Computed values

Formula	Case	Method	Remark	Result
alpha-cristobalite SiO$_{2}$ (101) surface carrying 4.9 × 10¹⁴ single silanols/cm²	band of the O-H stretch of OH bonded to Si (2 modes per cell) at the reacting site before the step O-SiMe3* + AlCl3 → O-AlCl2* + SiMe3Cl (earlier: SiMe3(NMe2) binds at O-H and loses NMe2 as HNMe2), in-plane cell area of 1.6 nm²	rev-vdW-DF2	such values missed their lab check in r2SCAN+rVV10	intensity-weighted average harmonic wavenumber 3644 1/cm
aminated monoclinic HfO$_{2}$(001) covered with bridging NH$_{2}$ (3.8 per nm²) and bridging OH (3.8 per nm²)	loss peak (mostly the bend of OH bonded to two Hf) in the infrared difference spectrum (after less before, reacting groups only, field normal to the surface, 20 cm-1 line width) of the step N-H* + HfCl4 → N-HfCl3* + HCl, in-plane cell area of 1.1 nm²	r2SCAN+rVV10	such values missed their lab check in r2SCAN+rVV10; the product may have lower forms	harmonic normal-mode frequency 1212 1/cm